Computed values

We ran RPBE//rev-vdW-DF2 on H elimination from adsorbed Ru(dmbd)(CO)₃, Ru(dmbd)(CO)₃* → Ru(CH₃C(CH)C(CH₂)CH₃)(CO)₃* + H*, on Ru(0001) at a CO precoverage of 7.5 nm⁻² (1.59 nm² cell, dmbd: 2,3-dimethylbutadiene) (remark: the barrier may be too high, as the path starts above the reactants' lowest state; only an estimate, as no saddle converged) and found that its energy of the activated complex relative to the reactant in the gas phase is 2.31 eV.
When the reaction MoH2Cp2* → MoH2(Cp)* + (Cp)* on Mo(110) precovered with 1.7 (Cp) per nm² (lateral cell area: 1.75 nm²) is calculated with r²SCAN+rVV10//rev-vdW-DF2 (remark: the same calculation in rev-vdW-DF2 missed its lab check on clean surfaces' barriers), the energy of the activated complex relative to the reactant in the gas phase is -4.28 eV.
We ran rev-vdW-DF2 on the dissociation of adsorbed HCHO into adsorbed CH₂ and O on Cl-precovered Ir(111) (7.8 Cl atoms per nm²) (lateral cell area: 1.03 nm²) (remark: this method missed its lab check on clean surfaces' barriers; the barrier may be too high, as the path starts above the reactants' lowest state; the search may have missed a lower arrangement of the layer; a lower path, on which other bonds change too, may exist) and found that its energy of the activated complex relative to the reactant in the gas phase is 1.77 eV and its coverage-induced shift of the transition-state energy from its clean-surface value, both relative to the gas phase is 1.87 eV.